Simulation summary

Compound, Symmetry, Method, Formation energy [eV per atom], experiment
Li2MnOF3, "C2/m, no. 12", r2SCAN+U, -2.80, -
LaPt2Sn, P63/mmc, PBE, -0.93, -
LiAsTe2, "I41/amd, no. 141", r2SCAN+rVV10, -0.38, -
Na2MgH4, "I4/mmm, no. 139", r2SCAN+rVV10, -0.30, -
double perovskite LiLa2MoO6, -, r2SCAN+U, -3.03, -
Zr3TaMoC5, "R3m, no. 160", r2SCAN, -0.75, -
GaGeAsSe, "P-3m1, no. 164", r2SCAN+rVV10, -0.36, -
Na3Bi3O8, "Pm, no. 6", r2SCAN+D3, -1.38, -
Ti5Sb3, "P63/mcm, no. 193", PBE, -0.47, -
Sr3ZnPtO6, "R-3c, no. 167", r2SCAN, -2.25, -
LuB2C2, I4/mcm, r2SCAN, -0.46, -
Ra2PdUO6, "I4/m, no. 87", r2SCAN+rVV10, -2.77, -
RbS, "Immm, no. 71", r2SCAN+rVV10, -1.09, -
Li2Sr2AlN3, "P3m1, no. 156", r2SCAN+rVV10, -0.80, -
WCr6Pt, "Pm-3, no. 200", r2SCAN, 0.19, -
Ca2TiVO6, "P21/c, no. 14", r2SCAN+U, -3.20, -
Pb3ZrF10, "Pnma, no. 62", PBE0, -2.98, -
CaTeO3, "P63mc, no. 186", PBE, -1.91, "CaTeO3 (phase not stated): formation enthalpy = -1123 kJ/mol, or -2.328 eV/atom"
K3Cu3AuF12, "C2/c, no. 15", r2SCAN, -2.10, -
HgHfF6, "P-6, no. 174", r2SCAN+rVV10, -3.16, -
MnFe3Rh4, Im-3m, r2SCAN, -0.31, -
WOsB4, Pmma, PBE, -0.35, -
Lu3Hf3TaO13, "R3, no. 146", r2SCANh, -3.77, -
Rb2LiGaF6, "Fm-3m, no. 225", PBEsol, -2.84, -
K2NiS2, I4/mmm, r2SCAN+rVV10, -0.85, -
Sm5CuBi3, "Pnma, no. 62", r2SCAN, -0.81, -
LiMn5O6, "P-1, no. 2", r2SCAN+U, -2.02, -
CsSiF5, "Cmc21, no. 36", PBE, -3.14, -
CuZn2BS4, "I-42m, no. 121", r2SCAN, -0.69, -
TcOF2, "Cc, no. 9", r2SCAN+rVV10, -2.15, -
FeMoO5, "P-1, no. 2", r2SCAN+U, -1.52, -
KH2PO4, I-42d, r2SCAN, -1.95, "formation enthalpy = -362.7 kcal/mol, or -1.966 eV/atom (298 K, relative to white phosphorus)"